Calculated properties

crystal & space group & method & result \\
\hline
Cs$_{3}$Hg$_{2}$MnCl$_{9}$ & R-3m & r²SCAN+U+rVV10 & hole eff. mass (ab plane) 1.9 mₑ; effective hole mass along the crystallographic c axis 6.6 mₑ \\
K$_{5}$AgO$_{2}$Cl$_{2}$ & Cmmm & r²SCAN+rVV10 & effective hole mass along the crystallographic c axis 1.4 mₑ; m$_{h}$* (∥ a) 4.6 mₑ; hole effective mass along the b axis 6.3 mₑ \\
(H$_{3}$O)SO$_{3}$F & Pnma & r²SCAN+rVV10 & hole effective mass along the b axis 4.7 mₑ; effective hole mass along the crystallographic c axis 5.1 mₑ; m$_{h}$* (∥ a) 22 mₑ \\
YMgScS$_{4}$ & Imma & r2SCAN meta-GGA & m$_{h}$* (∥ a) 0.95 mₑ; effective hole mass along the crystallographic c axis 1.2 mₑ; hole effective mass along the b axis 1.5 mₑ \\